Computed values

compound & space group & system & theory & vacuum work function [eV] \\
\hline
La$_{4}$CuZn(110) surface & P4/mmm, #123 & film thickness 10.5 Å & HSE06 & 2.76 \\